SrZrO3 perovskite (1 W_Zr + 1 Sr vacancy per 8 f.u.), lowest-energy configuration found, zero stress, space group P1, pseudocubic axes with a ≤ b ≤ c by r²SCAN+rVV10 (remark: this method missed its lab check; the cell is polar, so this may be a frozen ferroelectric's response) → soft-mode frequency along the a axis 78 cm⁻¹, soft-mode frequency along the b axis 94 cm⁻¹, c-axis soft-mode frequency 154 cm⁻¹, relative weight of the soft mode in the phonon part of the permittivity (E ∥ a) 0.15, Δε_soft/ε_ion along b 0.09, relative weight of the soft mode in the phonon part of the permittivity (E ∥ c) 0.10
the reaction Ru(C6H6)(chd)(g) + 6 NH3(g) → Ru(s) + C6H6(g) + 6 HCN(g) + 10 H2(g), chd: 1,3-cyclohexadiene by ωB97M-V with measured sublimation enthalpies (remark: this method missed its lab check) → enthalpy change of the reaction at 298 K 9.57 eV
HfZrO4 [Pc], La on Zr's site next to interstitial H, polar orthorhombic phase, Hf and Zr in alternate (001) planes, charge -2, C1 symmetry, local vibrational mode: the 2nd highest of 3 by RPBE at r²SCAN's lattice → ω_harm (96-site cell, 1 k-point) 1193 cm⁻¹
hydroxylated α-Al2O3(0001), with 15.3 bridging OH per nm², reaction O-H* + GeH4 → O-GeH3* + H2 (first ligand exchange), 1.37 nm² cell by r²SCAN+rVV10 (remark: charges from the smooth valence density) → net Bader charge of the reacting Ge at the TS 1.57 e
α-In2Se3-type monolayer of AlGaSe2Te with Se-Al-Te-Ga-Se stacking from the bottom, relative to polar (tetrahedral site at bottom), AbCaB stacking with both metal sites octahedral and the middle anion centred, polar lattice by LDA (remark: not checked against measurements; rough, as the gap is nearly or fully closed; the gap closes away from the polar form, so it's sensitive to the k-mesh; the polar form is unstable) → total energy minus that of the polar structure -219.33 meV per 5-atom cell
SiH2I/NiSi(111) adsorption system (Ni/Si-terminated, 7.8 Ni/nm² preadsorbed), simulation cell of 1.16 nm² in the surface plane by rev-vdW-DF2 (remark: a bond is so stretched that an adsorbate may be little more than its pieces) → nearest-neighbour Si_ads–Ni_surf distance 2.20 Å, nearest-neighbour I_ads–Ni_surf distance 2.51 Å, intra-adsorbate Si–H bond length 1.50 Å
elementary step Mo(CH2CHCH2)4* → Mo(CH2CHCH2)3* + CH2CHCH2* on Mo(110) in the presence of 2.9 preadsorbed CH2CHCH2 per nm², simulation cell of 1.75 nm² in the surface plane by harmonic transition-state theory on rev-vdW-DF2 (remark: this method missed its lab check on clean surfaces' barriers; the layer rearranges into a higher form than its reference, and a lower one may exist; the search may have missed a lower arrangement of the layer; any barrier to entering the layer is left out; no saddle, and the path may rise further; may be too fast, as any rise to the separated fragments isn't counted) → common logarithm of the reaction probability per surface collision from the gas phase at 300 °C, layer blocking not included 0.0
gaseous In(CH3)2F by ωB97X-D3(BJ) → μ 3.74 D
non-crystalline In–Ga–Zn oxide with [In]:[Ga]:[Zn] = 2:1:2, O atom (bonded to 2 In and 2 Zn; 3.19 Å from the defect) at interstitial H (charge -1; as H on metal; nearest metals Zn at 1.6 Å, In at 1.9 Å, Ga at 3.4 Å, Zn at 3.5 Å and Zn at 3.5 Å) by r²SCAN (remark: such values missed their lab check; a learned potential made the glass; usually not the lowest form at this charge) → ¹⁷O NMR quadrupolar coupling parameter C_Q 0.98 MHz, quadrupolar asymmetry parameter η_Q 0.55
29.8 O/nm² adsorbed on the initially bare 4H-SiC (11-20) surface, reaction H2O(g) → O(surface) + H2(g), lateral cell area of 1.07 nm² by r²SCAN+rVV10 (remark: this method missed its lab check on metals; a rebuilt layer, which a real surface needn't reach) → integral reaction energy at this coverage, averaged from zero coverage -1.02 eV
SiF3I adsorbed on Si-terminated ZrSi2(021) (axes c < a < b) by detailed balance with unit sticking on r²SCAN+rVV10//rev-vdW-DF2 (remark: the same calculation in rev-vdW-DF2 missed its lab check on binding energies) → log10 k_des (s⁻¹) at 200 °C 12.6, log10 k_des (s⁻¹) at 300 °C 13.1, log10 k_des (s⁻¹) at 400 °C 13.4
monoclinic HfO2, Li–Si defect pair (Li_i–Si_Hf), q = -1 by r²SCAN (remark: such values missed their lab check, which had only other elements) → initial-state Hf 4f core-level binding energy shift relative to the pristine crystal for an atom 3.1 Å from the defect center -0.35 eV, initial-state Hf 4f core-level binding energy shift relative to the pristine crystal for an atom 3.2 Å from the defect center -0.40 eV, Hf 4f binding energy shift from the defect-free crystal in the initial-state approximation, for one atom 3.3 Å from the defect centre (lower value of 2 site types at this distance) -0.40 eV, initial-state Hf 4f core-level binding energy shift relative to the pristine crystal for an atom 3.3 Å from the defect center (higher value of 2 inequivalent site types at that distance) -0.33 eV, initial-state Hf 4f core-level binding energy shift relative to the pristine crystal for an atom 3.8 Å from the defect center -0.12 eV